When monoclinic Ge$_{2}$Bi$_{2}$Se$_{2}$Te$_{3}$ [Cm] is calculated with PBEsol, the mean distance from the Bi site to its 6 nearest neighbours is 3.032 Å. We ran r2SCAN on monoclinic Ge$_{2}$Bi$_{2}$SeTe$_{4}$ [Cm] and found that its mean distance from the Bi site to its 6 nearest neighbours is 3.106 Å. We ran PBE on monoclinic lithium bismuthate [C2/c] and found that its mean distance from the Bi site to its 6 nearest neighbours is 2.155 Å. We ran PBEsol on Sn2Bi2SeTe4 [Cm] and found that its mean distance from the Bi site to its 6 nearest neighbours is 3.089 Å.